Computed values

1. H|Ge1Si1|Br at +2% strain with 12.5×10¹² electrons per cm²: VASP (PBE, rigid bands) Stark shift of the gap 1 meV